crystal; space group; system; theory; remark; result
gaseous ZnCl2(C2H4)⁻; -; doublet, anion of: dichloro(ethylene)zinc; ωB97X-D3(BJ); -; "centre-to-ligand Zn–Cl distance 2.243 Å; min. Zn-C distance (centre to ligand) 2.037 Å; max. central atom-ligand distance d(Zn-C) 2.638 Å; smallest C2H4-Zn-Cl angle 119 degrees; largest C2H4-Zn-Cl angle 120 degrees; θ(Cl–Zn–Cl) 117 °"
isolated neutral Li–Ta atom pair; -; lowest potential curve found, separated-atom asymptote set to zero; scalar-relativistic LDA; "not checked against measurements; lacks spin-orbit coupling, which matters here"; "V(r = 0.7 Å) 119.1 eV; V(r = 0.8 Å) 73.04 eV; V(r = 0.9 Å) 45.16 eV; V(r = 1 Å) 27.87 eV; V(r = 1.1 Å) 17.16 eV; V(r = 1.2 Å) 10.59 eV"
β-Si3N4; P63/m; interstitial Pt, net spin 0 μB at charge 0 and 1 μB at charge -1; HSE; "one charge is never the lowest (negative U); such energies were too low in their lab check"; "vertical emission energy for radiative capture of an electron by the defect in charge state 0 0.45 eV; vertical photoionisation energy for electron release from charge state -1 2.60 eV; E_em for hole capture at q = -1 (vertical, if radiative) 3.17 eV; vertical optical ionization energy, hole to the valence band, initial charge state 0 5.32 eV"
amorphous InGaZnO4; -; "O atom (bonded to 2 Ga and 1 Zn; 2.76 Å from the defect) at an O vacancy holding one H (charge -1; as H on metal; the missing O was bonded to 2 Ga and 1 Zn; nearest metals Ga at 1.9 Å, Zn at 2.5 Å, Ga at 2.9 Å, Ga at 3.1 Å and In at 3.6 Å)"; r²SCAN; "such values missed their lab check; a learned potential made the glass; metals trap two of the electrons, and in HSE06 such forms are almost never as stable as charge +1; includes a lasting rearrangement of the glass"; "¹⁷O quadrupolar coupling constant C_Q 5.49 MHz; asymmetry parameter of the nuclear quadrupole interaction 0.07"